Computed values

DFT (r2SCAN) gives Ac2Al9 [Cmcm] a formation energy per atom of -0.30 eV/atom. r²SCAN+rVV10 gives Zr2N2Te [C2/c] a formation energy per atom of -1.68 eV/atom. DFT (r2SCAN) gives Na2GeO3 [C2/m] a formation energy per atom of -1.88 eV/atom. DFT (r2SCAN) predicts that HgBeF4 [I41/a] has a formation energy per atom of -2.55 eV/atom. In the lab, GeS (orthorhombic, Pnma) shows a formation enthalpy of -69 kJ/mol. r²SCAN+D4 predicts that germanium(II) sulfide (GeS) [Pnma] has a formation energy per atom of -0.27 eV/atom. DFT (r2SCAN) gives LiCuMgSe2 [P3m1] a formation energy per atom of -1.01 eV/atom. hybrid DFT (HSE06) gives Y2Ti3O7S2 [Amm2] a formation energy per atom of -3.05 eV/atom. DFT (r2SCAN) predicts that TiVSb4 [P4/mcc] (no spin) has a formation energy per atom of -0.22 eV/atom. hybrid DFT (HSE06) predicts that Ca6SnO8 [Fm-3m] has a formation energy per atom of -2.78 eV/atom. DFT (r2SCAN) predicts that SrSi4O9 [Pbcm] has a formation energy per atom of -3.07 eV/atom. r²SCAN+rVV10 predicts that InMo3SeS2 [Pm] has a formation energy per atom of -0.57 eV/atom. r²SCAN+D4 gives scandium sesquitelluride (Sc2Te3) [R-3m] a formation energy per atom of -1.39 eV/atom. r²SCAN+rVV10 gives Hg3ZnBeSe5 [P1] a formation energy per atom of -0.48 eV/atom. DFT (r2SCAN) predicts that Tl12Si5O16 [I23] has a formation energy per atom of -1.71 eV/atom. DFT (r2SCAN) predicts that YCu5S4 [R3m] has a formation energy per atom of -0.74 eV/atom. r²SCAN+rVV10 gives Na3SiTe3 [P21/c] a formation energy per atom of -0.81 eV/atom. r²SCAN+rVV10 predicts that TaNi5Te2 [I4/mmm] has a formation energy per atom of -0.19 eV/atom. DFT (r2SCAN) gives K2BiPaO6 [Fm-3m] a formation energy per atom of -2.36 eV/atom. DFT (r2SCAN) predicts that MnGeO4 [Cmmm] has a formation energy per atom of -1.91 eV/atom. r²SCAN+U predicts that Ba2CaCrO6 [P21/m] has a formation energy per atom of -2.66 eV/atom. DFT (r2SCAN) gives Fe2Au [P4/nmm] a formation energy per atom of 0.03 eV/atom. DFT (r2SCAN) predicts that Ga7RhTi8O28 [P1] has a formation energy per atom of -2.56 eV/atom. DFT (r2SCAN) predicts that Gd3SiO5N [Cmc21] has a formation energy per atom of -3.25 eV/atom. DFT (r2SCAN) predicts that BaHf12S8 [P21/m] has a formation energy per atom of -1.34 eV/atom. r²SCAN+rVV10 gives KBa4C12H8 [P-3m1] a formation energy per atom of -0.28 eV/atom. DFT (r2SCAN) gives La5Co21B3 [Cm] a formation energy per atom of -0.01 eV/atom. DFT (r2SCAN) predicts that Zn2AuScO4 [P-3m1] has a formation energy per atom of -2.03 eV/atom. DFT (r2SCAN) predicts that LiMgCd3InO6 [C2/c] has a formation energy per atom of -1.74 eV/atom. DFT (r2SCAN) predicts that K2YPd5As2 [I4/mmm] has a formation energy per atom of -0.69 eV/atom. DFT (r2SCAN) predicts that TaWGe [P-62m] has a formation energy per atom of -0.16 eV/atom. r²SCAN+rVV10 predicts that SrMgTe2 [R-3m] has a formation energy per atom of -1.48 eV/atom. r²SCAN+rVV10 gives BaLa2ZnSe5 [P21/c] a formation energy per atom of -1.97 eV/atom.